[hybrid DFT (HSE06)] Ti2PdIrSiGe (Pm), 1 + 1 superlattice: density of states within about 0.4 eV of the Fermi level = 0.460 states/eV per atom
[DFT (r2SCAN)] FeCoC (P2/m), m/n superlattice, m = 1, n = 1: density of states within about 0.4 eV of the Fermi level = 0.770 states/eV per atom, spin polarisation near the Fermi level = -41.61 %, largest spin moment on one atom = 2.032 μB